* hydroxylated α-cristobalite SiO2(101) (single silanols, 4.9 OH/nm²), C atom (bonded to 2 H, O and C; one of 5 alike) of intact adsorbed Ta(OEt)5, surface coverage 0.61 nm⁻²: PBEsol ΔSCF on r2SCAN+rVV10 geometries (remark: not checked against measurements) core-level C 1s binding-energy shift (relative to C bonded to 2 H, O and C in gaseous Ta(OEt)5) -0.32 eV
* hydroxylated monoclinic HfO2(-111), with 2.3 terminal OH and 2.3 bridging OH per nm², C atom (in a molecule with no bond to the surface; bonded to 3 C and Ru; one of 2 alike) of intact adsorbed Ru(EtCp)2, coverage 0.76 per nm²: PBEsol ΔSCF on r2SCAN+rVV10 geometries (remark: not checked against measurements) core-level C 1s binding-energy shift (relative to C bonded to 3 C and Ru in gaseous Ru(EtCp)2) -0.27 eV